scandium trialuminide [Pm-3m, #221], Ru diffusion by exchange with a vacancy, on Al's site, paired with a vacancy of Al by r²SCAN -> ruthenium Bader net charge in the minimum-energy state -2.50 e, magnetic moment of Ru in the lowest-energy state 0.0 μB, relaxation volume Ω_rel of the lowest-energy state -4.0 Å^3, d_min(Ru-Al) in the lowest-energy configuration 2.73 Å, d_min(Ru-Sc) in the lowest-energy configuration 2.86 Å